1. the gas-phase silylation PtCl2(CO)2 + SiH4 → Pt(SiH3)Cl(CO)2 + HCl: PW6B95-D3(BJ)//ωB97X-D3(BJ) (remark: not checked against measurements) transition-state enthalpy at 298 K (relative to the separated reactants, singlet path, step 1 of 2) 108.0 kJ/mol
2. monoclinic HfO2 in P21/c, Zr on Hf's site next to a vacancy of O, on the O site with 4 Hf neighbours at a mean 2.20 Å, net spin 1 μB at charge -1 and 0 μB at charge -2: HISS (remark: the spin is unsure; such values missed their lab check) relaxation energy (charge -1, from the geometry of charge -2) 0.76 eV, Huang Rhys factor (charge -1, from the geometry of charge -2) 20, effective phonon energy (charge -1, along the -1/-2 configuration coordinate) 30 meV, relaxation energy (charge -2, from the geometry of charge -1) 0.68 eV, Huang Rhys factor (charge -2, from the geometry of charge -1) 17, effective phonon energy (charge -2, along the -1/-2 configuration coordinate) 29 meV
3. elementary step SiCl$_3$N(CH$_3$)$_2$* → SiCl$_2$N(CH$_3$)$_2$* + Cl* at the Ni/Si-terminated (111) surface of NiSi: RPBE//rev-vdW-DF2 (remark: the saddle is mainly another motion than the bond's breaking; the reactant is unbound in this method, so this means little) activation barrier from the adsorbed reactant 0.46 eV
4. the reaction CHCCHCCHCO* → CHCCHCCH* + CO* on Ru(0001): harmonic transition-state theory on r2SCAN+rVV10//rev-vdW-DF2 (remark: the same calculation in rev-vdW-DF2 missed its lab check on barriers) log10 of the forward rate constant in s⁻¹ (200 °C) 2.2, log10 of the forward rate constant in s⁻¹ (300 °C) 4.2, log10 of the forward rate constant in s⁻¹ (400 °C) 5.6, log10 of the backward rate constant in s⁻¹ (300 °C, per site at unit coverages) -0.1
5. alpha-Al2O3 in R-3c, Y on Al's site, charge +1, spin 1/2, about C1 symmetry, nucleus: O with 3 Al at 1.88 to 1.99 Å, with the most spin: HSE isotropic ¹⁷O hyperfine coupling a -44.2 MHz, axial ¹⁷O hyperfine coupling b (A∥ = a + 2b) -105 MHz, quadrupole coupling eQVzz/h of ¹⁷O -11.2 MHz, field-gradient asymmetry η 0.27, net spin on the atom (in its Voronoi cell) 0.651 electrons, net s spin on the atom (in its PAW sphere) 0.010 electrons
6. Ge substituting for one Ir atom at a depth of 3.5 Å in Si-terminated IrSi(011), shortest axis b, longest axis c: rev-vdW-DF2 (remark: this method missed its lab check on pure metals; a whole plane shifted sideways, so it may depend on the slab's size) substitution energy (Ge taken from solid Ge, Ir returned to solid Ir) 1.82 eV
7. the gas-phase dissociation OsF5⁻ → OsF4 + F⁻: ωB97M-V//ωB97X-D3(BJ) (remark: not checked against measurements; a ground state's spin is unsure) dissociation energy at 0 K 3.92 eV
8. 4H-silicon carbide, W interstitial (W$_\text{i}$), lowest formation energy configuration for each q: HSE (remark: not checked against measurements) relaxation volume (charge +1, Fermi level at the valence band top) 15.0 Å³, relaxation volume (charge +1, Fermi level at the conduction band bottom) 15.4 Å³, slope of the formation energy with tensile biaxial strain in the (001) plane (charge +1, Fermi level at the valence band top) -537 meV/%, slope of the formation energy with tensile strain under uniaxial stress along [100] (charge +1, Fermi level at the valence band top) -212 meV/%
9. non-crystalline Ga$_2$O$_3$, O atom (bonded to 3 Ga; 3.48 Å from the defect) at an O vacancy (charge +2; the missing O was bonded to 3 Ga; nearest metals Ga at 2.2 Å, Ga at 2.3 Å, Ga at 2.7 Å, Ga at 3.3 Å and Ga at 3.8 Å): r²SCAN (remark: not checked against measurements; a learned potential made the glass; without the cell's charged background, about 0.2 eV higher per unit of positive charge; with the core hole its sign may differ) initial-state O 1s binding-energy shift (relative to its element's mean in the defect-free film) 0.22 eV, initial-state O 1s binding-energy shift (relative to the same atom without the defect) -0.03 eV
10. the reaction Sc(cyclo[C(CH2)CHCHCHCH])(MeCp)2* → Sc(MeCp)2* + cyclo[C(CH2)CHCHCHCH]* on Al/Sc-terminated Al3Sc(111): RPBE//rev-vdW-DF2 (remark: this method puts whole depositions too far uphill; a bond is so stretched that an adsorbate may be little more than its pieces) reaction energy (each species adsorbed separately) -0.54 eV
11. otherwise clean GaN(10-10), reaction N2H4(g) + H* → N2H3* + H2(g) (exchange with a surface group; the molecule's H atom bonds to the surface group's H atom, and the rest of the molecule stays on the surface) at a surface Ga atom, 1.32 nm² cell: transition-state theory on RPBE//r2SCAN+rVV10 (remark: not checked against measurements; the barrier may be largely the molecule's release from another site) log10 of the rate of crossing the barrier in s⁻¹ (from the gas at 1 Torr, per free site, 700 °C) -2.7, log10 of the rate of crossing the barrier in s⁻¹ (from the gas at 1 Torr, per free site, 900 °C) -1.9, log10 of the rate of crossing the barrier in s⁻¹ (from the gas at 1 Torr, per free site, 1100 °C) -1.4, log10 of the rate constant of crossing the barrier in s⁻¹ (from the adsorbed state, 700 °C) 3.6, log10 of the rate constant of crossing the barrier in s⁻¹ (from the adsorbed state, 900 °C) 5.3, log10 of the rate constant of crossing the barrier in s⁻¹ (from the adsorbed state, 1100 °C) 6.5
12. AbA CbC configuration of the heterobilayer formed by H-WSTe (bottom-up atomic sequence Te/W/S) over WSe$_2$, stacking listed bottom to top, anions in uppercase, layers strained to a common in-plane lattice constant: LDA (remark: not checked against measurements) calculated band gap 1.1 eV
13. indium arsenide, F at the As position (FAs), charge state +2, F relaxed off-center: r²SCAN displacement of F from the lattice site 0.82 Å
14. monoclinic zirconia, N interstitial (N$_\text{i}$), charge +2, spin 1/2, about C1 symmetry, nucleus: Zr with 7 O at 2.03 to 2.28 Å, 2.96 Å from the atom with the most spin: r2SCAN on HSE06 geometries quadrupole coupling eQVzz/h of ⁹¹Zr -27.4 MHz, net spin on the atom (in its Voronoi cell) 0.009 electrons
15. α-cristobalite SiO$_2$(101) surface with a single-silanol density of 4.9 nm⁻², reaction O-SiHCl2* + NH3 → O-SiHCl(NH2)* + HCl (co-reactant's ligand exchange; following O-H* + SiHCl3 → O-SiHCl2* + HCl; the grafted Si is bonded to one O of the surface), 1.63 nm² slab cell: rev-vdW-DF2//r2SCAN+rVV10 (remark: not checked against measurements) adsorption energy before reaction (negative if bound) -0.64 eV, reaction energy (from the separated reactants to the separated products) 0.17 eV, reaction energy (from the separated reactants to the separated products, at the best site found) 0.03 eV, reaction energy (from the separated reactants to the adsorbed products, before desorption) -0.33 eV, desorption energy of the gaseous product 0.50 eV
16. a-InGaZnO$_4$ at a low density of 4.75 g/cm³, O atom (bonded to 2 Ga and 1 Zn; 2.92 Å from the defect) at an O vacancy holding one H (charge +1; as H on metal; the missing O was bonded to 2 In and 1 Ga; nearest metals Ga at 1.8 Å, In at 2.3 Å, In at 2.4 Å, Ga at 3.3 Å and Zn at 3.4 Å): LAK on r2SCAN geometries (remark: such values missed their lab check; a learned potential made the glass) quadrupole coupling C_Q of ¹⁷O 5.23 MHz
17. elementary step MoCl$_4$* → MoCl$_3$* + Cl* on Cl-covered Mo(110) with 8.0 preadsorbed Cl atoms per nm², simulation cell of 1.12 nm² in the surface plane: rev-vdW-DF2 (remark: this method missed its lab check on clean surfaces' barriers; the barrier may be far too high, as the path may not begin at the reactant's lowest pose; any barrier to entering the layer is left out) energy of the transition state relative to the gas-phase reactant -0.32 eV
18. an isolated pair of neutral Ir and Au atoms, lowest electronic state found, relative to the separate atoms: scalar-relativistic ωB97M-V (remark: not checked against measurements; lacks spin-orbit coupling, which matters here) interaction energy (1.2 Å apart) 130.7 eV, interaction energy (1.3 Å apart) 83.49 eV, interaction energy (1.4 Å apart) 53.11 eV, interaction energy (1.5 Å apart) 33.48 eV, interaction energy (1.6 Å apart) 20.81 eV, interaction energy (1.8 Å apart) 7.204 eV
19. bare Ir(111), C atom (in CH3; bonded to 3 H, and to Ir of the surface; one of 2 alike) of reacted InMe3 (split into CH3In (on Ir) and 2 × CH3 (on Ir)), coverage 0.98 per nm²: r2SCAN ΔSCF on r2SCAN+rVV10 geometries (remark: not checked against measurements; other products may be lower) core-level C 1s binding-energy shift (relative to C bonded to 3 H and In in gaseous InMe3, after adding the adsorbate-free surface's work function) -1.06 eV, initial-state part of the C 1s shift (relative to C bonded to 3 H and In in gaseous InMe3, after adding the adsorbate-free surface's work function) 1.52 eV, final-state (screening) part of the C 1s shift (relative to C bonded to 3 H and In in gaseous InMe3, after adding the adsorbate-free surface's work function) -2.58 eV
20. In-Ga-Zn oxide (amorphous, 10:1:1 metal atomic ratio), In atom (neighbours O at 2.08, 2.12, 2.15, 2.18 and 2.33 Å; nearest metal Zn at 3.05 Å), melt-quench model no. 1, without defects: HSE06 ΔSCF on r2SCAN geometries (remark: not checked against measurements; a learned potential made the glass) core-level In 3d binding-energy shift (relative to its element's mean in the defect-free film) 0.32 eV
21. reaction of WF$_6$ with SiH$_4$ to form W(SiH$_3$)F$_5$ and HF in the gas phase: PW6B95-D3(BJ)//ωB97X-D3(BJ) (remark: not checked against measurements) activation enthalpy at 298 K (from separated reactants, singlet path) 209.9 kJ/mol
22. encounter complex of Pt(CH$_3$)$_2$ and CH$_3$OH en route to the oxidative-addition product PtH(CH$_3$O)(CH$_3$)$_2$ in the gas phase, spin multiplicity 1: ωB97M-V//ωB97X-D3(BJ) (remark: not checked against measurements) enthalpy at 298 K relative to the separated reactants -63.0 kJ/mol
23. iodine abstraction from adsorbed Al(Me-amd)I by the aluminum/nickel-terminated (110) face of NiAl to leave Al(Me-amd) and I on the surface, Me-amd: N,N'-dimethylacetamidinate: rev-vdW-DF2 (remark: the saddle has no imaginary mode on a rigid slab) Al-I distance in the transition state (breaking bond) 3.26 Å, net Bader charge on the adsorbate in the transition state 0.38 e, zero-point correction to the forward barrier -0.02 eV
24. isolated S⁰–K⁰ atom pair, b = 0 trajectory on the lowest electronic state found, as a function of relative translational energy: scalar-relativistic r2SCAN (remark: not checked against measurements) distance of closest approach (at 1000 eV) 0.4449 Å, distance of closest approach (at 3000 eV) 0.285 Å
25. aluminum nitride, Ba at the Al position (BaAl): DD-RSH-CAM (remark: this method missed its lab check on levels) zero phonon line (electron capture at charge 0) 4.17 eV, relaxation energy (electron capture at charge 0) 0.86 eV, mean phonon energy (electron capture at charge 0) 72 meV, lower bound on the Huang Rhys factor (electron capture at charge 0) 11.9, classical barrier to nonradiative capture (electron capture at charge 0) 3.20 eV, emission peak if radiative (electron capture at charge 0) 3.32 eV
26. Me-amd adsorbed on Si-terminated NiSi2(111), Me-amd: N,N'-dimethylacetamidinate: rev-vdW-DF2 (remark: this method missed its lab check) formation energy (against CH4(g), NH3(g) and H2(g)) 3.05 eV
27. cubic boron arsenide in F-43m, No. 216: r2SCAN + Boltzmann transport (3- and 4-phonon and isotope scattering) (remark: only informally compared with measurements) lattice thermal conductivity at 300 K (free paths limited by boundaries to 20 nm) 24.7 W/(m K), lattice thermal conductivity at 300 K (free paths limited by boundaries to 100 nm) 111 W/(m K), lattice thermal conductivity at 300 K (free paths limited by boundaries to 1000 nm) 616 W/(m K)
28. rutile SnO2 in P42/mnm, Mg on Sn's site, charge 0, spin 1, about C2v symmetry, nucleus: O with 2 Sn at 2.15 to 2.18 Å and 1 Mg at 2.22 Å, with the most spin, mean of 2 alike: DD-PBE0 on HSE06 geometries isotropic ¹⁷O hyperfine coupling a -25.2 MHz, axial ¹⁷O hyperfine coupling b (A∥ = a + 2b) -66.3 MHz, quadrupole coupling eQVzz/h of ¹⁷O -14.1 MHz, net spin on the atom (in its Voronoi cell) 0.910 electrons
29. amorphous In-Ga-Zn oxide (In:Ga:Zn = 1:4:1), O atom (bonded to 3 Ga; 2.71 Å from the defect) at interstitial H (charge -1; as H on metal; nearest metals Zn at 1.6 Å, Ga at 1.8 Å, Ga at 2.7 Å, Ga at 3.4 Å and Ga at 3.4 Å): r²SCAN (remark: such values missed their lab check; a learned potential made the glass; usually not the lowest form at this charge) quadrupole coupling C_Q of ¹⁷O 6.76 MHz, field-gradient asymmetry η 0.09
30. gas-phase reaction Si(nPr)(OMe)3 + HF → Si(nPr)F(OMe)2 + MeOH: PBE0-D3(BJ) (remark: not checked against measurements) reaction enthalpy at 298 K -41.5 kJ/mol, reaction entropy at 298 K and 1 bar 23 J/(mol K)
31. the reaction Ti(CH3)2(Cp)* → Ti(CH3)(Cp)* + CH3* on Si-terminated C49-TiSi2(021) (axes a < c < b): harmonic transition-state theory on r2SCAN+rVV10//rev-vdW-DF2 (remark: the same calculation in rev-vdW-DF2 missed its lab check on barriers) log10 of the forward rate constant in s⁻¹ (200 °C) 4.1, log10 of the forward rate constant in s⁻¹ (300 °C) 5.6, log10 of the forward rate constant in s⁻¹ (400 °C) 6.6, log10 of the backward rate constant in s⁻¹ (300 °C, per site at unit coverages) -5.4
32. gaseous W(CO)(NH3), name: ammine(carbonyl)tungsten: ωB97M-V without VV10//ωB97X-D3(BJ) (remark: not checked against measurements) mean static electronic polarizability 17.2 Å³